Computed values

Compound & System & Method & Remark & Result \\
\hline
gas-phase reaction Co(acac)3 + H2 → CoH(acac)2 + Hacac & acac: acetylacetonato & ωB97M-V//PBE0-D3(BJ) & not checked against measurements; oxidative addition wasn't searched & Δ‡H (one step, 298 K, from separated reactants) 176.6 kJ mol⁻¹; single-step activation free energy from separated reactants at 298 K and 1 bar 201 kJ mol⁻¹; single-step activation free energy from separated reactants at 500 K and 1 bar 218 kJ mol⁻¹; single-step activation free energy from separated reactants at 700 K and 1 bar 235 kJ mol⁻¹ \\
gas-phase reaction C6H5NH2 + cyclo[CH2SiH2CH2SiH2] → C6H5NHSiH2CH2SiH2CH3 & second reactant: a molecular model of a carbosilane ring of two Si; surface modeled: a low-k organosilicate & PW6B95-D3(BJ)//ωB97X-D3(BJ) & not checked against measurements & activation enthalpy at 298 K relative to the separated reactants on the singlet surface 139.6 kJ mol⁻¹ \\
the gas-phase reaction InH2(NEt2) → InH3 + EtN=CHMe & - & ωB97M-V//PBE0-D3(BJ) in PySCF & not checked against measurements & enthalpy of activation at 298 K (one step) 122.0 kJ mol⁻¹ \\
gas-phase reaction Al(CH3)3 + cyclo[OSiH2OSiH2] → Al(OSiH2OSiH2CH3)(CH3)2 & second reactant: a molecular model of a siloxane ring of two Si; surface modeled: silica & ωB97M-V//ωB97X-D3(BJ) & not checked against measurements & activation enthalpy at 298 K relative to the separated reactants on the singlet surface -57.0 kJ mol⁻¹ \\
the gas-phase reaction SiMe3(NHMe) → SiHMe3 + HN=CH2 & - & PBE0-D3(BJ) & not checked against measurements & enthalpy of activation at 298 K (one step) 328.0 kJ mol⁻¹; S$_{TS}$ − S$_{reactants}$ at 298 K and 1 bar, single step -23 J/(mol K) \\
gas-phase reaction Rh(allyl)(CO)2 + NH3 → Rh(NH2)(CO)2 + propene & - & r2SCAN-D4//PBE0-D3(BJ) & not checked against measurements; the saddle lies below the separated products; the barrier from the reactants' complex may be much higher & Δ‡H (one step, 298 K, from separated reactants) 53.3 kJ mol⁻¹ \\
the gas-phase ligand exchange WF6 + SiH(CH3)3 → WHF5 + SiF(CH3)3 & - & r2SCAN-D4//ωB97X-D3(BJ) & not checked against measurements; part of the path wasn't followed, so the barrier may be higher & activation enthalpy at 298 K relative to the separated reactants on the singlet surface 77.5 kJ mol⁻¹ \\
the gas-phase reaction Si(CH3)3(OCH3) + Si(O)(OSiH3)3 → Si(CH2)(CH3)2(OCH3) + Si(OH)(OSiH3)3 & second reactant: a molecular model of a non-bridging oxygen, which is an Si-O radical; surface modeled: silica & ωB97M-V//ωB97X-D3(BJ) & not checked against measurements & ΔH‡(298 K) relative to separated reactants on the doublet surface -25.3 kJ mol⁻¹ \\
the gas-phase ligand exchange MoF5 + Si2H6 → MoHF4 + SiH3SiH2F & - & PW6B95-D3(BJ)//ωB97X-D3(BJ) (ωB97X-V for some structures) & not checked against measurements & ΔH‡(298 K) relative to separated reactants on the doublet surface 36.1 kJ mol⁻¹ \\
gas-phase reaction SiH3(tBu) → SiH2 + isobutane & - & ωB97M(2)//PBE0-D3(BJ) & the same calculation in ωB97M-V missed its lab check & enthalpy of activation at 298 K (one step) 291.4 kJ mol⁻¹ \\
the gas-phase addition MoOF4 + H2O → Mo(OH)2F4 & - & PBE0-D3(BJ)//ωB97X-D3(BJ) & not checked against measurements & activation enthalpy at 298 K relative to the separated reactants on the singlet surface 97.6 kJ mol⁻¹ \\
gas-phase reaction W(OEt)5 → W(OH)(OEt)4 + C2H4 & - & PBE0-D3(BJ)//ωB97M-V & not checked against measurements & enthalpy of activation at 298 K (one step) 236.2 kJ mol⁻¹ \\
the gas-phase reaction CH3C(O)OH + Si(OH)(OSiH3)3 → H2O + Si(OSiH3)3(OC(O)(CH3)) & second reactant: a molecular model of a lone silanol; surface modeled: silica & r2SCAN-D4//ωB97X-D3(BJ) & not checked against measurements & activation enthalpy at 298 K relative to the separated reactants on the singlet surface 16.1 kJ mol⁻¹ \\
gas-phase ligand exchange between Ti(CH$_{3}$)Cl$_{3}$ and SiH$_{2}$Cl$_{2}$ to form TiCl$_{4}$ and SiH$_{2}$ClCH$_{3}$ & - & PW6B95-D3(BJ)//ωB97X-D3(BJ) & not checked against measurements & activation enthalpy at 298 K relative to the separated reactants on the singlet surface 91.2 kJ mol⁻¹ \\
the gas-phase reaction Ti(N(CH3)2)4 + Si(NH2)4 → Ti(NHSi(NH2)3)(N(CH3)2)3 + HN(CH3)2 & second reactant: a molecular model of an amino group; surface modeled: silicon nitride & r2SCAN-D4//ωB97X-D3(BJ) & not checked against measurements; another of the model's groups binds in the highest saddle, which may lie too low & activation enthalpy at 298 K relative to the separated reactants on the singlet surface 26.6 kJ mol⁻¹ \\
abstraction WOF$_{4}$(g) + CH$_{3}$(g) → WOF$_{3}$(g) + CH$_{3}$F(g) & - & PBE0-D3(BJ)//ωB97X-D3(BJ) & the same calculation in ωB97M-V missed its lab check on activation energies; strong spin-orbit coupling is left out & ΔH‡(298 K) relative to separated reactants on the doublet surface 78.9 kJ mol⁻¹ \\
homogeneous gas-phase silylation step Rh(CH$_{2}$CHCH$_{2}$)$_{3}$ + SiH$_{4}$ → Rh(CH$_{2}$CHCH$_{2}$)$_{2}$(SiH$_{3}$) + CH$_{3}$CHCH$_{2}$ & - & r2SCAN-D4//ωB97X-D3(BJ) & not checked against measurements; part of the path wasn't followed, so the barrier may be higher & activation enthalpy at 298 K relative to the separated reactants on the singlet surface 50.8 kJ mol⁻¹ \\
gas-phase reaction HfCl4 + C6H5OH → Hf(OC6H5)Cl3 + HCl & second reactant: a molecular model of a phenolic hydroxyl; surface modeled: an oxidised carbon mask, or a resist & r2SCAN-D4//ωB97X-D3(BJ) & not checked against measurements; the saddle lies below the separated products & activation enthalpy at 298 K relative to the separated reactants on the singlet surface 1.3 kJ mol⁻¹ \\
the gas-phase oxidative addition Ru(CO)4 + SiH2Cl2 → Ru(SiH2Cl)Cl(CO)4 & - & PBE0-D3(BJ)//ωB97X-D3(BJ) & the same calculation in ωB97M-V missed its lab check on activation energies & activation enthalpy at 298 K relative to the separated reactants on the singlet surface -3.6 kJ mol⁻¹ \\
gas-phase reaction InCl2(NHMe) → InHCl2 + HN=CH2 & - & ωB97M-V//PBE0-D3(BJ) & not checked against measurements & enthalpy of activation at 298 K (one step) 164.0 kJ mol⁻¹; Gibbs free energy of activation at 298 K and 1 bar (one step) 168 kJ mol⁻¹; Gibbs free energy of activation at 500 K and 1 bar (one step) 170 kJ mol⁻¹; Gibbs free energy of activation at 700 K and 1 bar (one step) 171 kJ mol⁻¹ \\
gas-phase reaction SbH3 + HF → SbH2F + H2 & - & CCSD(T)//PBE0-D3(BJ) & not checked against measurements; the barrier from the reactants' complex may be much higher & Δ‡H (one step, 298 K, from separated reactants) 159.9 kJ mol⁻¹ \\
gas-phase reaction Al(N(CH3)2)2(hfac) → AlH(N(CH3)2)(hfac) + CH3NCH2 & hfac: hexafluoroacetylacetonate & PBE0-D3(BJ) & the same calculation in ωB97M-V missed its lab check on main-group barriers & activation enthalpy at 298 K (one step) 217.1 kJ mol⁻¹; transition-state entropy relative to reactants at 298 K and 1 bar, one step -10 J/(mol K) \\
the gas-phase reaction CoCp(CO)2 + Si(OH)4 → Co(OSi(OH)3)(CO)2 + CpH & second reactant: a molecular model of a silanol, in a model with no Si-H; surface modeled: silica & PBE0-D3(BJ)//ωB97X-D3(BJ) & not checked against measurements; part of the path wasn't followed, so the barrier may be higher & activation enthalpy at 298 K relative to the separated reactants on the singlet surface 131.5 kJ mol⁻¹ \\
the gas-phase reaction Al(OtBu)3 + H2O → Al(OH)(OtBu)2 + tBuOH & - & r2SCAN-D4//PBE0-D3(BJ) & not checked against measurements; the saddle lies below the separated products; the reactants first form a complex; the barrier from the reactants' complex may be much higher & Δ‡H (one step, 298 K, from separated reactants) -74.3 kJ mol⁻¹ \\
the gas-phase reaction Mg(OtBu)2 + H2O → Mg(OH)(OtBu) + tBuOH & - & PBE0-D3(BJ) & not checked against measurements; the saddle lies below the separated products; the reactants first form a complex; the barrier from the reactants' complex may be much higher & Δ‡H (one step, 298 K, from separated reactants) -89.9 kJ mol⁻¹; entropy change from separated reactants to the transition state of one step (298 K, 1 bar) -140 J/(mol K) \\
gas-phase reaction Zn(OEt)2 + H2O → Zn(OH)(OEt) + EtOH & - & ωB97M-V//PBE0-D3(BJ) & not checked against measurements; the saddle lies below the separated products; the reactants first form a complex; the barrier from the reactants' complex may be much higher & Δ‡H (one step, 298 K, from separated reactants) -23.4 kJ mol⁻¹; single-step activation free energy from separated reactants at 298 K and 1 bar 23 kJ mol⁻¹; single-step activation free energy from separated reactants at 500 K and 1 bar 55 kJ mol⁻¹; single-step activation free energy from separated reactants at 700 K and 1 bar 86 kJ mol⁻¹ \\
the gas-phase silylation GeCl4 + Si2H6 → GeCl3SiH3 + SiH3Cl & - & r2SCAN-D4//ωB97X-D3(BJ) & not checked against measurements & activation enthalpy at 298 K relative to the separated reactants on the singlet surface 205.5 kJ mol⁻¹ \\
the gas-phase reaction Hf(N(CH3)2)3Cp + SiH3NHSiH3 → Hf(N(SiH3)2)(N(CH3)2)3 + CpH & second reactant: a molecular model of an imide bridge; surface modeled: silicon nitride & r2SCAN-D4//ωB97X-D3(BJ) & not checked against measurements & activation enthalpy at 298 K relative to the separated reactants on the singlet surface 81.2 kJ mol⁻¹ \\
gas-phase reaction Hf(MeCp)2(CH3)2 + SiH3NHSiH3 → Hf(N(SiH3)2)(MeCp)(CH3)2 + MeCpH & second reactant: a molecular model of an imide bridge; surface modeled: silicon nitride; MeCpH: 1-methylcyclopentadiene & ωB97M-V//ωB97X-D3(BJ) & not checked against measurements & activation enthalpy at 298 K relative to the separated reactants on the singlet surface 127.1 kJ mol⁻¹ \\
gas-phase reaction SiHMe(OEt)2 + HF → SiMeF(OEt)2 + H2 & - & CCSD(T)//PBE0-D3(BJ) & not checked against measurements; the barrier from the reactants' complex may be much higher & Δ‡H (one step, 298 K, from separated reactants) 106.9 kJ mol⁻¹ \\
gas-phase reaction InI3 + H2O → InI2(OH) + HI & - & PBE0-D3(BJ)//ωB97M-V & not checked against measurements; the saddle lies below the separated products; the barrier from the reactants' complex may be much higher & Δ‡H (one step, 298 K, from separated reactants) 83.1 kJ mol⁻¹ \\
gas-phase reaction Si(CH3)3(OC(CF3)(CHC(CF3)(O))) → Si(CH2)(CH3)(OC(CF3)(CHC(CF3)(O))) + CH4 & - & ωB97M(2)//PBE0-D3(BJ) & the same calculation in ωB97M-V missed its lab check on main-group barriers & activation enthalpy at 298 K (one step) 350.2 kJ mol⁻¹ \\